Task: estimate the HSE06 on r²SCAN geometries result for an O atom (bonded to 1 In and 2 Ga; 3.35 Å from the defect) at an O vacancy holding two H (charge +2; as one H on metal and a hydroxyl; the missing O was bonded to 2 Ga and 2 Zn; nearest metals Ga at 1.8 Å, Ga at 1.9 Å, Zn at 2.6 Å, Zn at 3.4 Å and Zn at 3.6 Å) in amorphous InGaZnO4 of low density (5.24 g/cm³) (remark: such values missed their lab check; a learned potential made the glass; includes a lasting rearrangement of the glass).
Answer: nuclear quadrupole coupling constant C_Q of ¹⁷O 6.03 MHz